Calculated properties

Calculations on NaInThCl6 (space group P-31c) with r²SCAN+rVV10 yield a formation energy from the elements of -2.1 eV/atom.

With r2SCAN meta-GGA, we obtain for La$_2$AlGe$_2$ (lanthanum aluminum germanide) (space group No. 12) an electron occupation of the 4s subshell per germanium atom of 1.3, a normalized first moment of the occupied Ge 4s projected density of states about E$_F$ of -8.67 eV, an electron occupation of the 4p subshell per germanium atom of 2.9 and a normalized first moment of the occupied Ge 4p projected density of states about E$_F$ of -2.51 eV.